Simulation summary

| formula | space group | method | result |
|---|---|---|---|
| C13H15Cl4NO4 | P21 | r²SCAN+rVV10 | electrons per atom (filled shells, N 2p) 4.0; band centre from the valence band top (filled shells, N 2p) -6.75 eV; electrons per atom (filled shells, Cl 3p) 5.0; band centre from the valence band top (filled shells, Cl 3p) -3.07 eV |
| Ba2Mg3Ag | R-3m | DFT (r2SCAN) | volume 31.7 Å³ per atom |
| MnAsO4 | Pnma | r²SCAN+U | nearest neighbours (As–O) 1.68 Å; nearest neighbours (Mn–O) 1.87 Å |
| TaAs | P-6m2 | DFT (r2SCAN) | permittivity at 633 nm (ε1) 12; permittivity at 633 nm (ε2) 23 |
| La2FePtSi4 | Amm2 | DFT (r2SCAN) | nearest neighbours (Fe–Si) 2.39 Å; nearest neighbours (Pt–Si) 2.40 Å; nearest neighbours (Si–Si) 2.42 Å; nearest neighbours (La–Si) 3.19 Å |
| CsCoF6 | C2/m | r²SCAN+U | volume 17.2 Å³ per atom |
| monoclinic Tl3Sr2US6 | C2/m, no. 12 | r²SCAN+rVV10 | shear modulus 21.8 GPa; Young's modulus 55.6 GPa; Poisson ratio 0.28; density 6.07 g/cm³; hydrostatic bulk modulus 41.1 GPa; universal anisotropy index 0.70 |
| rhombohedral RbIn2NpCl6 | R3, no. 146 | r²SCAN+rVV10 | magnetisation 0.14 T |